First-principles data

Within SevenNet-0 (machine-learned potential), CdZn₂STe₂ (P3m1) is found to have a compression modulus of 44 GPa.

Within r2SCAN, Na₆H₂ClF₃ (Cm) is found to have a formation enthalpy of -1.87 eV/atom.

Au substituting for Ag in Pd2AgSe4 (I41/amd) (1 in 4) was studied in LDA (remark: doubtful: it includes the strain energy of another functional's geometry), where its energy of substitution equals 0.07 eV.

Within HSE06, a (101̄0)-oriented surface of YAgAl (P6̄2m) (t_film = 18.6 Å) is found to have a WF of 3.18 eV.